First-principles data

Hf2Nb3Ge4 (space group Pnma, orthorhombic) by r2SCAN => magnetic moment per atom 0.0 Bohr magnetons per atom
BaRh2 (10-11) (space group P6/mmm, hexagonal) by PBE => work function 3.5 eV
BiICl2 (space group P21/m, monoclinic) by HSE06 => calculated energy gap 2.5 eV
beryllium-doped BAs with a dopant concentration of 10^19.2 cm⁻³, annealed at 575 °C after growth at 825 °C, an anion share of 1 and a hydrogen partial pressure of 10^0 bar by VASP (PBEsol) (remark: in holes, at the solubility limit) => log10 of the doping limit per cubic centimeter 19.72